Na3IBr2 (space group Immm) / r²SCAN+rVV10 / theoretical E_gap: 4.36 eV